formula  symmetry  case  theory  remark  result
Zr3Fe intermetallic  Cmcm  (100) slab, 4.9 Å thin film  DFT (PBEsol)  -  workfunction 3.4 eV
Ag3PSe4  Pmn2_1  -  DD-RSH-CAM  -  calculated max. energy gap near E_F 1.611 eV; calculated occupied-unoccupied gap 1.611 eV
La2PbI2  P-3m1  sheet, 1 layer  rVV10  -  formation energy from the elements -1.3 eV/atom
HfNi2Si2  I4/mmm  La substituting for Hf, 1 in 5  DFT (PBEsol)  -  ΔE_sub 0.6 eV
CdMnBr4  R-3m  Fe substituting for Mn, 1 in 4  r2SCAN+rVV10  -  M_tot per cell 19 μB; largest atomic spin magnetic moment 4.521 μB
BaNiSe2O8  R-3  neutral V_O (3-fold site), calculated in a cell of 36 atoms  SOGGA11  -  M_tot per cell 6 μB; largest atomic spin magnetic moment 1.631 μB
Ru2ZnAl3 intermetallic  P4/mmm  -  DFT (PBEsol)  -  DOS near E_F (about ±0.2 eV) 0.275 states/eV per atom
Mn3B2O6  Pnnm  As substituting for O (site 2 of 2), 1 in 24  HSE06 hybrid DFT  not the ground state  ΔE_sub 6.4 eV
hafnium oxide  P4_2/nmc  Co_Hf, x_Co = 6.25%  MGGAC  doubtful: the run may have ended in a false, metastable or unconverged electronic or spin state  M_tot per cell 3.001 μB; largest atomic spin magnetic moment 2.565 μB
La2Au3GaAl4 intermetallic  P-4m2  neutral Al_La, 30-atom supercell, referenced to the pure elements  PET-OMat-S (machine-learned potential)  -  formation enthalpy 3.3 eV
WCr5  C2/m  (100) surface, 8.6 Å film  r2SCAN+rVV10  -  calculated band gap 0.0 eV
MgLaCuP2 (magnesium lanthanum copper phosphide)  P3m1  (11-20) slab, 6.2 Å thin film  r2SCAN meta-GGA  -  EA 3.2 eV
PbCdSn2Te4 (lead cadmium tin telluride)  P2/m  neutral V_Te (next to 1 Cd, 2 Pb and 3 Sn), 32-atom supercell, referenced to the pure elements  HSE06 hybrid DFT  doubtful: it includes the strain energy of another functional's geometry  formation enthalpy 2.1 eV
Zr2Ta2MoC5 (zirconium tantalum molybdenum carbide)  Cm  B_C (next to 6 Ta), 1 out of 15  r2SCAN meta-GGA  -  DOS near E_F (about ±0.4 eV) 0.288 states/eV per atom
Ca3N (calcium nitride)  P6_3/mcm  neutral V_N, calculated in a cell of 24 atoms  DFT (PBEsol)  -  DOS near E_F (about ±0.4 eV) 0.689 states/eV per atom
Y4SiPTe2  P2/m  neutral V_Te (site 1 of 2), calculated in a cell of 32 atoms  HSE06 hybrid DFT  -  DOS near E_F (about ±0.4 eV) 0.293 states/eV per atom